Calculations on the aqueous cleavage of the Ge-O bond of Ge(OH)F2-OSiH3 (a cluster model of SiGe's oxide) by water (3 further explicit waters, in pure water, associative path) with LC-ωPBE-D3(BJ)/SMD//B3LYP-D4 (remark: this method missed its lab check) yield a maximum Gibbs energy rise from the reactants or any on- or off-path minimum to a later transition state at 25 °C of 28.1 kJ/mol and a log10 of the reaction rate per bond in 1/s from the Eyring equation for pure water at 25 °C of 7.9.
Calculations on a freestanding [10-10]-oriented nanowire, 1.03 nm in diameter, of Pd2Al3 (P-3m1, #164) (38 atoms per unit cell, composition Al22Pd16, T = 300 K, transport along the wire axis) with RPBE on rescaled r²SCAN geometries (remark: not checked against measurements) yield a ballistic conductance G with a rigid -0.2 eV shift of the Fermi level of 4.91 G₀, a ballistic conductance G with a rigid -0.1 eV shift of the Fermi level of 3.27 G₀, a ballistic conductance G with a rigid +0.1 eV shift of the Fermi level of 4.18 G₀ and a ballistic conductance G with a rigid +0.2 eV shift of the Fermi level of 4.97 G₀.